First-principles data

compound & system & theory & remark & minimum harmonic wavenumber among the band's modes [1/cm] & max. harmonic freq. in the band [1/cm] & harmonic frequency (E ⊥ surface) [1/cm] & ω_harm (E ∥ surface) [1/cm] \\
\hline
α-cristobalite SiO2(101) surface with 4.9 single silanol groups per nm² & band of the rock of CH3 bonded to Ga (the lower in wavenumber of 2 such; 2 modes per cell) at the reacting site after the step Hf-O-H* + GaMe3 → Hf-O-GaMe2* + CH4 (earlier: HfCl4 binds at O-H and loses Cl as HCl, then H2O replaces the grafted group's Cl with OH, releasing HCl (three times)), 1.6 nm² surface cell & r2SCAN+rVV10 & such values missed their lab check in r2SCAN+rVV10; the product may have lower forms & 677 & 706 & 706 & 688 \\